Formula, Case, Functional, Remark, in-plane σ_bulk parallel to the 5.16 Å cell edge at the same strain (σ > 0 in tension) [GPa], Tension-positive in-plane stress of the strain-matched bulk at right angles to the 5.16 Å cell edge [GPa], Magnitude of the in-plane shear stress along the 5.16 Å cell edge in the bulk crystal at the same strain [GPa], "Surface stress f_xx (x along the 5.16 Å cell edge, tensile > 0) [N/m]", Surface stress in the in-plane direction orthogonal to the 5.16 Å edge of the surface cell (positive values tensile) [N/m], "Absolute off-diagonal component of the surface stress tensor, with one axis along the 5.16 Å cell edge [N/m]"
a free-standing (001) film of 6 cation layers cut from monoclinic (P21/c) HfO2, "at +1.5% biaxial strain, bare", r²SCAN+rVV10, not checked against measurements, 6.13, 7.18, 0.00, 2.47, 2.67, 5.74